First-principles data

* Sc<sub>5</sub>Nb (Cmmm, no. 65): r²SCAN plasma frequency 2.30 eV, rms Fermi velocity 2.10 ×10⁵ m/s, resistivity times mean free path 21.1 ×10⁻¹⁶ Ω m², lowest plasma frequency 2.04 eV, highest plasma frequency 2.48 eV, resistivity times mean free path along best axis 17.8 ×10⁻¹⁶ Ω m²